[r²SCAN] As3 Ga2 In4 Sb3 in P3m1, +1% uniaxial deformation along [1-100], cell otherwise fixed: lowest optical phonon at the zone centre (negative if imaginary) = 25.86 cm⁻¹
[PET-OMAD-S (machine-learned potential)] Mg5STe4 in I-4m2: bulk modulus = 38 GPa
[PET-OMat-S (machine-learned potential)] VMn2Si in Fm-3m, at 7.5 GPa: volume = 11 Å³/atom
[PBEsol] ordered AlAs0.2Sb0.8 in I-4m2: lowest optical phonon at the zone centre (negative if imaginary) = 51.22 cm⁻¹, mean lattice thermal conductivity at 300 K = 25.85 W/(m K), lattice thermal conductivity across the c axis at 300 K = 29.31 W/(m K), mean lattice thermal conductivity at 300 K with a single isotope of each element = 26.26 W/(m K)
[LDA] Rh2 Si1 Zn1 in P4/mmm, at the lattice parameters of Rh2ZnAl: density of states within about 0.2 eV of the Fermi level = 0.340 states/eV per atom, mean Fermi velocity = 4.943 10⁵ m/s
[MACE-MPA-0 (machine-learned potential)] Al2 Mg1 O6 Sn1 in R3: shear modulus (Hill average) = 94.90 GPa, Young's modulus (Hill average) = 241.7 GPa, elastic constant C11 = 336.2 GPa, elastic constant C12 = 136.8 GPa, elastic constant C13 = 87.46 GPa, elastic constant C33 = 311.3 GPa
[r²SCAN+SOC] ZrCu2Ni2Ga in Imm2: density of states within about 0.2 eV of the Fermi level = 0.693 states/eV per atom
[r²SCAN] wurtzite GaN in P63mc: lowest optical phonon at the zone centre (negative if imaginary) = 142.6 cm⁻¹, mean electronic relative permittivity = 5.427, mean lattice thermal conductivity at 300 K = 232.8 W/(m K), lattice thermal conductivity across the c axis at 300 K = 236.2 W/(m K), lattice thermal conductivity along the c axis at 300 K = 226.1 W/(m K), mean lattice thermal conductivity at 300 K with a single isotope of each element = 320.1 W/(m K); vs expt.: electronic permittivity = 5.4 (wurtzite), thermal conductivity = 2.3 W/(cm K) (bulk), thermal conductivity = 2 W/(cm K) (single crystal, 1e+18 carriers per cm³, in the basal plane, 298 K, n-type, laser flash), thermal conductivity = 2 W/(cm K) (single crystal, 1e+18 carriers per cm³, along c, 298 K, n-type, laser flash)
[HSE06] As1 Cd1 Ge1 In2 Sb3 in Cm: energy of mixing from CdIn2GeAs4 and CdIn2GeSb4 in the I-42m structure = 11.57 meV/atom
[r²SCAN] ordered Sn0.0625Ge0.75Si0.1875 in P3m1: lowest optical phonon at the zone centre (negative if imaginary) = 33.86 cm⁻¹
[HSE06] Mo5 Ti1 in Cmmm: lowest optical phonon at the zone centre (negative if imaginary) = 197.8 cm⁻¹
[PBEsol] As5 Ga6 P1 in P-4m2: formation energy = -0.3 eV/atom